Na2MgGeO4 [I-4] was studied in r2SCAN, where its density equals 3.27 g/cm³, its energy above competing phases equals 14 meV/atom and its cohesive energy equals 4.58 eV/atom.